{"formula": "P2Pd8Sb", "sg": "C2/m, monoclinic", "xc": "GGA-PBEsol", "remark": "without LO-TO splitting", "top optical phonon [cm-1]": 363}
{"formula": "CaMnP2Rh", "sg": "I-4m2, tetragonal", "xc": "PET-OMat-S (machine-learned potential)", "remark": "without LO-TO splitting", "top optical phonon [cm-1]": 369}
{"formula": "CrN4Ti3", "sg": "R-3m, rhombohedral", "xc": "GGA-PBEsol", "remark": "without LO-TO splitting", "top optical phonon [cm-1]": 618}
{"formula": "BaFeRhAs2", "sg": "I-4m2", "xc": "SevenNet-0 (machine-learned potential)", "remark": "without LO-TO splitting", "top optical phonon [cm-1]": 212}